| Compound | Symmetry | Case | Method | Lowest Γ-point phonon frequency excluding acoustic modes (imaginary reported as negative) [cm^-1] |
|---|---|---|---|---|
| ordered Mo0.5W0.5O3 | P4mm | -2.4% biaxial strain in the (001) plane | SevenNet-0 (machine-learned potential) | -131.3 |
| Ga4SeS3 | Pm | - | PET-OMat-S (machine-learned potential) | 58.24 |
| Cu2H2OS | Pm | +1.6% biaxial strain in the (001) plane, other dimensions held | MACE-MPA-0 (machine-learned potential) | 74.78 |
| BiSbSTe2 | R3m | -1% biaxial strain in the (0001) plane | PBE+D3(BJ) | 47.50 |
| LaSi2TaO8 | I-4m2 | at 2.5 GPa | PBEsol | 71.99 |
| RuB2 | Pmmn | +1% uniaxial strain along [001] | r2SCAN | 138.7 |
| wurtzite ZnSe | P63mc | -1.2% biaxial strain in the (10-10) plane | PET-OMAD-S (machine-learned potential) | 50.53 |
| PbB2CGe | Ima2 | - | MACE-MPA-0 (machine-learned potential) | -49.25 |